Formula	Symmetry	Case	Method	Remark	Substitution energy [eV]
RuRhAgAl	F-43m, cubic	Mn dopant on a Ru site, 1 in every 8 substituted	LAK	doubtful: it includes the strain energy of another functional's geometry	-1.44